Simulation summary

Calculations on an O atom (neighbours Ga at 1.88 Å (which has 4 O), Ga at 1.90 Å (4 O), In at 2.07 Å (4 O); 2.77 Å from the defect) at an O vacancy (charge +1; the missing O was bonded to 3 In; nearest metals In at 2.0 Å, In at 2.2 Å, In at 2.3 Å, Ga at 3.3 Å and Ga at 3.7 Å) in a-InGaZnO4 at a low density of 4.75 g/cm³ with r2SCAN meta-GGA (remark: not checked against measurements; a learned potential made the glass; this form is never the stable one in HSE06) yield an isotropic ¹⁷O hyperfine coupling of -106 MHz, a principal ¹⁷O hyperfine value (smallest in size) of -95.0 MHz, a principal ¹⁷O hyperfine value (middle in size) of -96.0 MHz and a principal ¹⁷O hyperfine value (largest in size) of -126 MHz.